Calculations on a Ga atom (bonded to 4 O at 1.83 to 1.88 Å) (the lower in coupling of 2 such) in amorphous In-Ga-Zn oxide (In:Ga:Zn = 3:2:1) (defect-free, quenched sample 3) with LAK on r2SCAN geometries (remark: such values missed their lab check; a learned potential made the glass) yield a gallium-71 quadrupolar coupling C_Q of 15.4 MHz. With HSE06 on r2SCAN geometries, we obtain for a Ga atom (bonded to 4 O; 3.55 Å from the defect) at an O vacancy (charge 0; the missing O was bonded to 2 Ga and 1 Zn; nearest metals Ga at 1.5 Å, Ga at 1.6 Å, Zn at 2.4 Å, Ga at 3.3 Å and Zn at 3.5 Å) in amorphous In-Ga-Zn oxide (In:Ga:Zn = 1:3:6) (remark: such values missed their lab check; a learned potential made the glass) a gallium-71 quadrupolar coupling C_Q of 18.2 MHz. Calculations on a Ga atom (bonded to 5 O; 3.71 Å from the defect) at interstitial H (charge +1; as a hydroxyl; nearest metals Ga at 2.4 Å, Ga at 2.5 Å, Ga at 2.7 Å, Ga at 2.7 Å and In at 3.5 Å) in amorphous In-Ga-O with In:Ga = 1:5 with LAK on r2SCAN geometries (remark: such values missed their lab check; a learned potential made the glass; includes a lasting rearrangement of the glass) yield a gallium-71 quadrupolar coupling C_Q of -21.3 MHz. Calculations on a Ga atom (bonded to 5 O at 1.86 to 2.13 Å) in amorphous Ga2O3 (defect-free, quenched sample 7) with LAK on r2SCAN geometries (remark: such values missed their lab check; a learned potential made the glass) yield a gallium-71 quadrupolar coupling C_Q of 12.1 MHz. Calculations on a Ga atom (bonded to 4 O at 1.82 to 1.86 Å) (the 3rd highest in coupling of 3 such) in amorphous In-Ga-Zn oxide (In:Ga:Zn = 1:3:2) (defect-free, quenched sample 8) with r2SCAN with semicore states (remark: such values missed their lab check; a learned potential made the glass) yield a gallium-71 quadrupolar coupling C_Q of -9.2 MHz. With HSE06 on r2SCAN geometries, we obtain for a Ga atom (bonded to 4 O; 3.77 Å from the defect) at interstitial H (charge +1; as a hydroxyl; nearest metals Ga at 2.4 Å, Ga at 2.5 Å, Ga at 2.7 Å, Ga at 3.1 Å and Ga at 3.4 Å) in amorphous Ga-Zn-O with Ga:Zn = 5:1 (remark: such values missed their lab check; a learned potential made the glass; includes a lasting rearrangement of the glass) a gallium-71 quadrupolar coupling C_Q of 13.7 MHz. With HSE06 on r2SCAN geometries, we obtain for a Ga atom (bonded to 4 O; 3.74 Å from the defect) at an O vacancy holding one H (charge +1; as H on metal; the missing O was bonded to 3 In and 1 Ga; nearest metals In at 2.1 Å, In at 2.1 Å, Ga at 2.4 Å, In at 2.6 Å and In at 3.6 Å) in amorphous In-Ga-O with In:Ga = 3:1 (remark: such values missed their lab check; a learned potential made the glass) a gallium-71 quadrupolar coupling C_Q of 18.1 MHz. With HSE06 on r2SCAN geometries, we obtain for a Ga atom (bonded to 4 O; 3.29 Å from the defect) at an O vacancy (charge 0; the missing O was bonded to 2 In and 2 Zn; nearest metals Zn at 1.6 Å, In at 1.9 Å, In at 2.4 Å, Zn at 2.6 Å and Ga at 3.3 Å) in amorphous phase of In-Ga-Zn-O with 1:1:2 cation stoichiometry (remark: such values missed their lab check; a learned potential made the glass) a gallium-71 quadrupolar coupling C_Q of 11.8 MHz. Calculations on a Ga atom (bonded to 4 O at 1.76 to 1.95 Å) in amorphous In-Ga-O with In:Ga = 1:2 (defect-free, melt-quenched sample 4) with LAK on r2SCAN geometries (remark: such values missed their lab check; a learned potential made the glass) yield a gallium-71 quadrupolar coupling C_Q of 23.3 MHz. Calculations on a Ga atom (bonded to 4 O at 1.84 to 1.88 Å) in amorphous phase of In-Ga-Zn-O with 1:4:1 cation stoichiometry (defect-free, melt-quenched sample 4) with r2SCAN with semicore states (remark: such values missed their lab check; a learned potential made the glass) yield a gallium-71 quadrupolar coupling C_Q of -16.8 MHz. Calculations on a Ga atom (bonded to 4 O at 1.87 to 1.90 Å) in amorphous phase of In-Ga-Zn-O with 2:1:1 cation stoichiometry (defect-free, melt-quenched sample 8) with LAK on r2SCAN geometries (remark: such values missed their lab check; a learned potential made the glass) yield a gallium-71 quadrupolar coupling C_Q of -13.3 MHz. Calculations on a Ga atom (bonded to 4 O; 2.45 Å from the defect) at interstitial H (charge +1; as a hydroxyl; nearest metals Ga at 2.5 Å, Zn at 2.5 Å, Zn at 2.8 Å, Ga at 3.0 Å and Zn at 3.3 Å) in amorphous Ga-Zn oxide (Ga:Zn = 1:2) with LAK on r2SCAN geometries (remark: such values missed their lab check; a learned potential made the glass; includes a lasting rearrangement of the glass) yield a gallium-71 quadrupolar coupling C_Q of -15.7 MHz. With LAK on r2SCAN geometries, we obtain for a Ga atom (bonded to 5 O; to 4 O without the defect; 3.20 Å from the defect) at an O vacancy (charge 0; the missing O was bonded to 2 In and 1 Ga; nearest metals In at 1.5 Å, In at 2.0 Å, Ga at 2.1 Å, Ga at 3.2 Å and Zn at 3.4 Å) in amorphous phase of In-Ga-Zn-O with 2:1:2 cation stoichiometry (remark: such values missed their lab check; a learned potential made the glass) a gallium-71 quadrupolar coupling C_Q of 17.2 MHz. With LAK on r2SCAN geometries, we obtain for a Ga atom (bonded to 6 O; 3.76 Å from the defect) at an O vacancy (charge +2; the missing O was bonded to 2 Ga and 2 Zn; nearest metals Ga at 2.2 Å, Zn at 2.4 Å, Ga at 2.4 Å, Zn at 2.7 Å and Zn at 2.8 Å) in amorphous Ga-Zn-O with Ga:Zn = 2:1 (remark: such values missed their lab check; a learned potential made the glass) a gallium-71 quadrupolar coupling C_Q of 13.2 MHz. Calculations on a Ga atom (bonded to 4 O; 3.54 Å from the defect) at an O vacancy with one H 2.6 Å away (charge -1; as H on metal; the missing O was bonded to 2 In and 1 Zn; the metals nearest to the vacant site are In at 1.5 Å, In at 1.9 Å, Zn at 3.3 Å, Zn at 3.4 Å and Zn at 3.5 Å) in low-density amorphous InGaZnO₄ (5.53 g/cm³) with HSE06 on r2SCAN geometries (remark: such values missed their lab check; a learned potential made the glass; the structure isn't a minimum in HSE06; metals trap two of the electrons, and in HSE06 such forms are almost never as stable as charge +1) yield a gallium-71 quadrupolar coupling C_Q of 14.4 MHz. Calculations on a Ga atom (neighbours O at 1.83, 1.89 and 1.90 Å; H at 1.62 Å; nearest metal Zn at 2.85 Å; 1.62 Å from the defect) at an O vacancy holding one H (charge +1; as H on metal; the missing O was bonded to 2 Ga and 2 Zn; nearest metals Ga at 1.8 Å, Ga at 2.1 Å, Zn at 2.4 Å, Zn at 2.4 Å and Zn at 3.5 Å) in amorphous Ga-Zn-O with Ga:Zn = 1:1 with HSE06 on r2SCAN geometries (remark: such values missed their lab check; a learned potential made the glass) yield a gallium-71 quadrupolar coupling C_Q of 18.1 MHz and a quadrupole asymmetry parameter η of 0.65. With r2SCAN with semicore states, we obtain for a Ga atom (bonded to 4 O at 1.82 to 1.88 Å) (the higher in coupling of 2 such) in amorphous phase of In-Ga-Zn-O with 1:2:1 cation stoichiometry (defect-free, melt-quenched sample 7) (remark: such values missed their lab check; a learned potential made the glass) a gallium-71 quadrupolar coupling C_Q of 19.6 MHz. With r2SCAN, we obtain for a Ga atom (with a share of the trapped electrons; neighbours O at 1.90, 1.97 and 1.97 Å; nearest metal In at 3.06 Å; 1.5 Å from the defect) at an O vacancy (charge 0; the missing O was bonded to 2 In and 1 Ga; nearest metals Ga at 1.5 Å, In at 1.9 Å, In at 2.4 Å, In at 3.2 Å and Ga at 3.3 Å) in amorphous In-Ga-O with In:Ga = 2:1 (remark: such values missed their lab check; a learned potential made the glass) a gallium-71 quadrupolar coupling C_Q of 26.9 MHz and a quadrupole asymmetry parameter η of 0.08. Calculations on a Ga atom (bonded to 4 O; 2.44 Å from the defect) at interstitial H (charge +1; as a hydroxyl; nearest metals Ga at 2.4 Å, Ga at 2.5 Å, Ga at 2.6 Å, In at 2.8 Å and Zn at 2.8 Å) in amorphous In-Ga-Zn oxide (In:Ga:Zn = 2:3:1) with r2SCAN (remark: such values missed their lab check; a learned potential made the glass) yield a gallium-71 quadrupolar coupling C_Q of 21.9 MHz and a quadrupole asymmetry parameter η of 0.16. With r2SCAN, we obtain for a Ga atom (bonded to 4 O; 3.00 Å from the defect) at interstitial H (charge +1; as a hydroxyl; nearest metals Ga at 2.4 Å, Ga at 2.4 Å, In at 2.8 Å, In at 2.9 Å and Ga at 3.0 Å) in amorphous In-Ga-O with In:Ga = 1:1 (remark: such values missed their lab check; a learned potential made the glass; includes a lasting rearrangement of the glass) a gallium-71 quadrupolar coupling C_Q of 18.1 MHz and a quadrupole asymmetry parameter η of 0.50.